Calculations on LaWB4 [P6/mmm] with r2SCAN yield a mean atomic volume of 10.8 Å³/atom.
Calculations on orthorhombic BaRu2Si2 [Fddd, no. 70] with r2SCAN yield a mean atomic volume of 20.3 Å³/atom.
With r2SCAN, we obtain for Ba2PbSbO6 [C2/m] a formation energy of -2.17 eV/atom.
Calculations on monoclinic PtIrSiPS2 [P2_1, no. 4] (temperature: 300) with Boltzmann equation in PET-MAD, on a structure that the potential relaxed and DFT didn't yield a direction-averaged lattice thermal conductivity at 300 K from the phonon BTE with a machine-learning interatomic potential of 38.58 W/m-K, a lattice contribution to the thermal conductivity at 300 K, maximum over all directions (Boltzmann transport, machine-learnt potential) of 39.21 W/m-K, a lowest principal lattice thermal conductivity (LTC) at 300 K from a phonon BTE calculation with a machine learning potential (MLP) of 37.78 W/m-K, a lattice thermal conductivity anisotropy ratio κ_max/κ_min at 300 K (BTE, machine-learned potential) of 1.04, an average lattice thermal conductivity without isotope scattering at 300 K from the Boltzmann transport equation with a machine-learned interatomic potential of 39.33 W/m-K and an average phonon linewidth-to-frequency ratio at 300 K from the Boltzmann transport equation with a machine-learned interatomic potential of 0.29 %.